DFT results

| Compound | Space group | Case | Functional | Lowest ω_opt(Γ) (< 0 if imaginary) [cm-1] |
|---|---|---|---|---|
| ZrWO4 | P2/c, #13 | - | CHGNet 0.3.0 (machine-learned potential) | 73.27 |
| H4MgZnO4 | C2/m, #12 | +1.5% strain along the [010] axis, no transverse cell relaxation | PET-OMat-S+D3(BJ) (machine-learned potential) | 142.4 |
| W3ZrS3Se5 | P3m1 | - | GFN1-xTB (tight binding) | 13.95 |
| ordered Zn0.75Hg0.25Te | P63mc, #186 | - | Stillinger-Weber (force field) | 46.41 |
| Ga2SeS | P-6m2 | - | PBE+D3(BJ) | 22.70 |
| wurtzite AlSb | P63mc | - | DFT (PBE) | 47.77 |
| monoclinic NiP2 | - | biaxial ε∥ = +1.6%, (100) plane | DFT-LDA | 93.95 |
| RbYOTe | Pmm2, #25 | biaxial ε∥ = -1.5%, (001) plane | PET-OMat-S+D3(BJ) (machine-learned potential) | 43.23 |
| ZnAl2Se4 | - | sheet | DFT (PBE) | 29.92 |
| AlB3N2As2 | R3m, #160 | - | PET-OMat-S (machine-learned potential) | 114.2 |
| PbNbCSn | P3m1, #156 | - | PET-OMat-S (machine-learned potential) | 50.12 |
| CdAs2O6 | P-31m | - | PET-OMat-S (machine-learned potential) | 123.5 |
| tetragonal CsAuCl3 perovskite | - | - | DFT (PBE) | 29.46 |
| Sc5InN6 | C2/m, #12 | - | DFT (PBEsol) | 126.5 |
| rock-salt TiN | - | +3% strain along the [001] axis, no transverse cell relaxation | DFT (r2SCAN) | 433.3 |
| Hf2ZrSnO8 | R3m | - | MACE-MPA-0 (machine-learned potential) | 83.35 |